PBEsol+DMFT gives Mo2As3 (P-6m2) a largest lasting moment of a d shell in the paramagnet of 0.068 μB, a largest instantaneous moment of a d shell of 1.757 μB and a mass enhancement of the quasiparticles of 1.101.